MoOF4(ads) → MoOF3(ads) + F(ads) on the Mo(110) surface was studied in rev-vdW-DF2 (remark: this method missed its lab check; it probably has a faster way to split), where its activation energy from the adsorbed reactant equals 0.18 eV and its ETS − E(gas-phase reactant) equals -3.43 eV.

Within rev-vdW-DF2, the reaction Zn(Me-amd)* → Zn* + Me-amd* on Ru(0001) (Me-amd: N,N'-dimethylacetamidinate) (remark: this method missed its lab check) is found to have an activation energy from the adsorbed reactant of 0.01 eV.